[GGA-PBEsol] cadmium zirconium oxide CdZrO3 in R-3c: cell volume per atom = 12.9 Å³/atom
[PET-OMat-S (machine-learned potential)] VNi3Se4 in Ima2: formation energy = -0.35 eV/atom
[MACE-MPA-0 (machine-learned potential)] Pb2Mg6Se7S in Cm (remark: without LO-TO splitting): highest Γ-point phonon frequency = 262 cm^-1
[HSE] GaAl4As4Sb in Imm2, -1.5% biaxial strain in the (001) plane: computed bandgap energy = 1.61 eV
[PET-OMat-S (machine-learned potential)] tantalum niobium molybdenum carbide Ta3Nb2MoC6 in P3m1: K_0 = 305 GPa
[GGA-PBEsol] La2AsN in Imma: formation energy = -1.19 eV/atom
[r²SCAN] Ti3MoRu3Co in P4mm, +3% biaxial strain in the (100) plane: D(E) averaged from about 0.2 eV below to about 0.2 eV above E_F = 0.466 states/eV per atom, spin polarisation in the vicinity of the Fermi level = 0.14 %, largest atomic spin magnetic moment = 1.708 Bohr magnetons
[GGA-PBEsol] intermetallic MgLa2Co2 in Cmmm, +2.4% uniaxial strain along [001], other dimensions held: D(E) averaged from about 0.2 eV below to about 0.2 eV above E_F = 1.142 states/eV per atom, spin polarisation in the vicinity of the Fermi level = -27.14 %, largest atomic spin magnetic moment = 0.896 Bohr magnetons, E_strain = 2.449 meV/atom, uniaxial stress σ (positive in tension) = 1.717 GPa